{"formula": "HgPdP2O7", "sg": "C2/c", "xc": "r2SCAN shifted to the HSE06 gap", "direct absorption onset at α = 1 μm⁻¹ [eV]": 3.70, "computed E_onset − Eg [eV]": 0.28, "direct absorption onset at α = 10 μm⁻¹ [eV]": 5.38, "α_direct at λ = 589 nm [per μm]": 0.00, "η_max of an ideal 0.5 μm thick solar cell (direct transitions only) [%]": 0.6}
{"formula": "TiTl2O3", "sg": "Pnma, no. 62", "xc": "r2SCAN shifted to the HSE06 gap", "direct absorption onset at α = 1 μm⁻¹ [eV]": 3.43, "computed E_onset − Eg [eV]": 0.61, "direct absorption onset at α = 10 μm⁻¹ [eV]": 3.88, "α_direct at λ = 589 nm [per μm]": 0.00, "η_max of an ideal 0.5 μm thick solar cell (direct transitions only) [%]": 1.6}
{"formula": "Mg(BH4)2", "sg": "F222", "xc": "r2SCAN shifted to the HSE06 gap", "direct absorption onset at α = 1 μm⁻¹ [eV]": 8.14, "computed E_onset − Eg [eV]": 0.40, "direct absorption onset at α = 10 μm⁻¹ [eV]": 8.46, "α_direct at λ = 589 nm [per μm]": 0.00, "η_max of an ideal 0.5 μm thick solar cell (direct transitions only) [%]": 0.0}
{"formula": "double perovskite PtZnLa2O6", "xc": "r2SCAN shifted to the HSE06 gap", "direct absorption onset at α = 1 μm⁻¹ [eV]": 3.81, "computed E_onset − Eg [eV]": 0.46, "direct absorption onset at α = 10 μm⁻¹ [eV]": 4.09, "α_direct at λ = 589 nm [per μm]": 0.00, "η_max of an ideal 0.5 μm thick solar cell (direct transitions only) [%]": 0.5}